{"compound": "scheelite-type KReO4 (110) surface", "system": "terminated by O over O, from the bulk band edges", "method": "r²SCAN", "ionization potential [eV]": 8.1}